Simulation summary

Calculations on gaseous TiF(OH) (name: fluoro(hydroxo)titanium) with ωB97X-D3(BJ) yield a Hirshfeld charge on the Ti atom of 0.55 e, a Hirshfeld charge on the F atom of -0.32 e, a Hirshfeld charge on the hydroxo ligand of -0.23 e, a Hirshfeld spin population on the Ti atom of 1.97, a Hirshfeld spin population on the F atom of 0.01 and a Hirshfeld spin population on the hydroxo ligand of 0.02.

With DFT-LDA, we obtain for La–Si co-doped polar o-phase Hf<sub>0.5</sub>Zr<sub>0.5</sub>O<sub>2</sub> (Pca2_1) with La on 12.5% and Si on 6.25% of cation sites, compensated by vacancies on 3.12% of O sites (0 GPa, Hf<sub>13</sub>Zr<sub>13</sub>La<sub>4</sub>Si<sub>2</sub>O<sub>62</sub> quasirandom supercell, single configuration) (remark: not checked against measurements) a lattice constant a of 5.280 Å, a lattice constant b of 5.064 Å and a lattice constant c of 5.078 Å.

Calculations on [Zn(H<sub>2</sub>PO<sub>4</sub>)(H<sub>2</sub>O)<sub>5</sub>]⁺ dissolved in water (octahedral, singlet, ligand bound by 1 phosphoryl O, protonated at phosphoryl O ×2; ligand, in any protonation state: phosphate) with B3LYP-D4/C-PCM with no outer waters yield a highest harmonic wavenumber of 3824 cm-1.

Calculations on a full inhibitor layer of benzotriazole (bound by benzotriazole + OH* → C6H4N3* + H2O) on a-HfO<sub>2</sub> (6.7 OH/nm²) (1.19 nm² supercell, coverage of 4.2 molecules/nm²) with optB88-vdW//r²SCAN+rVV10 (remark: r2SCAN+rVV10 missed its lab check on layers' densities and losses; one patch of a glass that a learned potential made) yield a mean reaction energy per molecule of -0.50 eV and a reaction energy of putting back the most weakly held molecule of -0.27 eV.

Calculations on a Ga atom (bonded to 4 O at 1.80 to 1.89 Å) in InGaZnO<sub>4</sub> in a low-density amorphous state at 4.75 g/cm³ (pristine structure from quench run 6) with HSE06 on r²SCAN geometries (remark: such values missed their lab check; a learned potential made the glass) yield a quadrupole coupling C_Q of ⁷¹Ga of -22.2 MHz.

With DFT (PBEsol), we obtain for a 3-atom Ru cluster on Ge(100)-(2×1), with one H on each dimer atom (lowest form found, including any reaction with the surface) (remark: the same calculation in r2SCAN+rVV10 missed its lab check; it reacts with the surface, and a lower structure may well be missing) a binding energy per atom against isolated adatoms (positive if bound) of 0.58 eV, an energy per atom relative to the bulk metal of 1.56 eV and a binding energy per atom against free atoms (positive if bound) of 6.21 eV.

With transition-state theory on optB88-vdW//r²SCAN+rVV10, we obtain for (tert-butyl)phosphine adsorbed on Si(100)-(2×1) with Cl-Si-Si-Cl surface dimers (one Cl per dimer atom) (in-plane cell area 1.18 nm²) (remark: not checked against measurements) a log10 of the rate constant of molecular desorption in s⁻¹ (150 °C) of 12.5.

Calculations on the gas-phase reaction SiH2(NHtBu)2 → SiH(NHtBu) + tBuNH2 with transition-state theory on CCSD(T)//PBE0-D3(BJ) (remark: not checked against measurements) yield a log10 of the high-pressure rate constant in s⁻¹ (200 °C) of -19.1, a log10 of the high-pressure rate constant in s⁻¹ (300 °C) of -13.4 and a log10 of the high-pressure rate constant in s⁻¹ (400 °C) of -9.4.

With r²SCAN-D4//ωB97X-D3(BJ), we obtain for gas-phase dissociative attachment (e + In(OSiH<sub>3</sub>) → SiH<sub>3</sub>O + In⁻) (remark: not checked against measurements; an atom's spin-orbit lowering may be too small) a thermochemical threshold energy at 0 K of 3.84 eV.

Calculations on a surface Ti atom (bonded to 7 Si, and to Cl of the adsorbate; 0.1 Å above the adsorbate-free surface's top heavy atom) beside intact adsorbed AlCl3 on clean C54 TiSi<sub>2</sub>(001) surface (surface coverage 0.64 nm⁻²) with r²SCAN ΔSCF on r²SCAN+rVV10 geometries (remark: its lab check passed, but had no case like this; the thin slab distorts; the surface is metastable, as it has a lower form; its calibration, in a metal, may not carry over; at best metastable, as a reacted form is lower; a bond of the surface opens) yield a core-level Ti 2p3/2 binding energy (from the Fermi level, calibrated to one measured line) of 454.04 eV.

Calculations on wurtzite Al0.75Sc0.25N with B on 4.17% of the cation sites (stress-free, one quasi-random Al34Sc12B2N48 cell) with hybrid DFT (HSE06) (remark: not checked against measurements) yield a lattice constant a of 3.201 Å and a lattice constant c of 4.956 Å.

With r²SCAN-D4/SMD//B3LYP-D4 with no outer waters, we obtain for the aqueous conversion of [Ce(C6H4O2)(H2O)7]⁺ (tricapped trigonal prismatic, doublet, ligand bound by 2 phenolic O) to [Ce(C6H4O2)(H2O)5]⁺ (capped trigonal prismatic, doublet, ligand bound by 2 phenolic O) (balanced by liquid water; ligand, in any protonation state: catecholate) (remark: not checked against measurements; Ce's f orbital was held fixed, which can move it by several kJ/mol) a standard Gibbs energy change at 25 °C of -8.4 kJ/mol.

Calculations on F on O's site next to a vacancy of N in Si2N2O (space group Cmc21) (charge +1, spin 1/2, about C1 symmetry, nucleus: Si with 1 O at 1.62 Å and 3 N at 1.71 to 1.72 Å, 2.92 Å from the atom with the most spin) with DD-PBE0 on HSE06 geometries (remark: this charge is never the stable one) yield a net spin on the atom (in its Voronoi cell) of 0.008 electrons.

Calculations on Fe on the Hf site in HZO (space group Pc) (polar orthorhombic phase, Hf and Zr in alternate (001) planes, charge +2, spin 2, about C1 symmetry, nucleus: Hf with 7 O at 2.10 to 2.23 Å, 3.7 Å from the atom with the most spin) with PBEsol on HSE06 geometries (remark: a lower, rearranged state exists; the ground state is unsure) yield a net spin on the atom (in its Voronoi cell) of -0.004 electrons.

Calculations on an inhibitor layer of CF3COOH (bound by CF3COOH → C2OF3* + O* + ½ H2) on clean (110) facet of W (in-plane cell area 1.48 nm²) with RPBE//r²SCAN+rVV10 (remark: r2SCAN+rVV10 missed its lab check on layers' densities and losses; the first product reacted further) yield a reaction energy per added molecule (from 0 to 0.7 per nm²) of -2.71 eV, a reaction energy per added molecule (from 0.7 to 1.3 per nm²) of -2.81 eV, a reaction energy per added molecule (from 1.3 to 2 per nm²) of -2.52 eV, a reaction energy per added molecule (from 2 to 2.7 per nm²) of -1.64 eV, a reaction energy per added molecule (from 2.7 to 3.4 per nm²) of -1.54 eV and a reaction energy per added molecule (from 3.4 to 4 per nm²) of -0.14 eV.

Calculations on the aqueous cleavage of the Si-O bond of Si(OH)2F-OSi(OH)3 (a cluster model of SiO2) by HF (3 further explicit waters, etchant at 1 mol/L, associative path) with DLPNO-CCSD(T)/CBS//B3LYP-D4 plus ωB97M-V/SMD solvation (remark: this method missed its lab check) yield a Gibbs energy of the reactant complex relative to the separated reactants (25 °C) of 18.4 kJ/mol, a Gibbs energy of the first transition state relative to the separated reactants (Si-F forms, 25 °C) of 47.8 kJ/mol, a Gibbs energy of the first intermediate relative to the separated reactants (adduct, 25 °C) of 25.3 kJ/mol, a Gibbs energy of the second transition state relative to the separated reactants (H transfer, 25 °C) of 43.1 kJ/mol, a Gibbs energy of the second intermediate relative to the separated reactants (adduct, 25 °C) of 39.0 kJ/mol and a Gibbs energy of the third transition state relative to the separated reactants (Si-O breaks, 25 °C) of 40.6 kJ/mol.

With rev-vdW-DF2, we obtain for HCl adsorbed on (111)-oriented, Al/Sc-terminated Al<sub>3</sub>Sc after prior adsorption of 8.6 Cl atoms per nm² (slab cell with a surface area of 1.16 nm²) (remark: this method missed its lab check on clean surfaces; an adsorbed state may be short-lived; it binds differently on the clean surface) a change in adsorption energy from the clean surface (positive if weaker) of 0.18 eV.

Calculations on the reaction F* + SiMe3(NMe2) → NMe2* + SiMe3F (SiMe3(NMe2) = (dimethylamino)trimethylsilane) on amorphous SiO2 with 4.1 F per nm² (1.45 nm² cell, gas at 10 Pa) with transition-state theory on HSE06-D3(BJ)//r²SCAN+rVV10 (remark: r2SCAN+rVV10 missed its lab check on sticking probabilities; one patch of a glass that a learned potential made; the slab has a lower form; with estimated vibrations) yield a log10 of the net rate per site in s⁻¹, ignoring competing reactions (150 °C) of -10.4, a log10 of the net rate per site in s⁻¹, ignoring competing reactions (250 °C) of -9.1, a log10 of the net rate per site in s⁻¹, ignoring competing reactions (350 °C) of -8.2 and a log10 of the net rate per site in s⁻¹, ignoring competing reactions (450 °C) of -7.5.

Calculations on CH<sub>3</sub>CNH(ads) → CH<sub>2</sub>CNH(ads) + H(ads) on the Rh(111) surface with rev-vdW-DF2 (remark: this method missed its lab check) yield an activation barrier from the adsorbed reactant of 0.81 eV.

Calculations on a gallium dangling bond back-bonded to three nitrogen atoms near the interface of Si<sub>3</sub>N<sub>4</sub> on polar GaN faces (0.6 Å into the GaN from interface 1, the Ga face, (0001), of GaN against Si3N4, total charge +1, reaction: Ga-H + H on an anion → bare Ga + H2) with DFT (r2SCAN) (remark: one path at one site in one model; only H's modes are counted; not checked against measurements) yield a zero-point correction to the forward barrier (with hydrogen) of -0.130 eV, a zero-point correction to the forward barrier (with deuterium) of -0.092 eV, a zero-point correction to the reverse barrier (with hydrogen) of -0.017 eV, a zero-point correction to the reverse barrier (with deuterium) of -0.012 eV, a zero-point correction to the reaction energy (with hydrogen) of -0.114 eV and a zero-point correction to the reaction energy (with deuterium) of -0.080 eV.

With ωB97M-V//ωB97X-D3(BJ), we obtain for gaseous TaCl2(OEt) (name: dichloro(ethoxo)tantalum) (remark: spin-contaminated) a ground-state spin multiplicity of 1.

With PBEsol ΔSCF on HSE06 geometries, we obtain for a Si atom (bonded to 3 O at 1.58 to 1.59 Å and 1 F at 1.67 Å; bonded to the added F; 3.5 Å into the amorphous SiO2 from the interface) at an O vacancy with added F (charge +1; 1.8 Å into the amorphous SiO2 from the interface) in a stack of SiO2 on Si0.75Ge0.25(001) strained to Si (remark: atoms' shifts narrowly missed their lab check; one small model of the interface; the alloy is an ordered stand-in; a final state kept from drawing electrons into an empty level; the frozen core made Si's shifts 12% too large in test molecules; includes this model's interface dipole) a core-level Si 2p binding-energy shift (relative to the mean line inside the Si0.75Ge0.25 without the defect) of 4.98 eV, an initial-state part of the Si 2p shift (relative to the mean line inside the Si0.75Ge0.25 without the defect) of 2.82 eV and a final-state (screening) part of the Si 2p shift (relative to the mean line inside the Si0.75Ge0.25 without the defect) of 2.16 eV.

Calculations on an O atom (in CH3O3S, which has no bond to the surface; bonded to S; accepting an H bond from O; one of 3 alike) of reacted MeSO3H (split into CH3O3S (with no bond to the surface) and H (on O)) on TiN(111), with a full layer of O in the places of the next N, and H on one O in three (coverage 1.08 per nm²) with PBEsol ΔSCF on r²SCAN+rVV10 geometries (remark: not checked against measurements; an idealized termination; other products may be lower; the hole is probably overscreened in this small cell) yield a core-level O 1s binding-energy shift (relative to O bonded to S in gaseous MeSO3H, after adding the adsorbate-free surface's work function) of -2.95 eV.

With ωB97M-V/C-PCM//B3LYP-D4, we obtain for the aqueous cleavage of the Si-O bond of Si(OH)2F-OSi(OH)3 (a cluster model of SiO2) by water (helped by ethylenediamine) (3 further explicit waters, etchant at 1 mol/L, associative path) (remark: this method missed its lab check) a Gibbs energy barrier at 25 °C (largest rise from the reactants or any minimum reached first) of 31.1 kJ/mol and a log10 of the Eyring rate per bond in s⁻¹ (25 °C, 1 mol/L of etchant) of 7.3.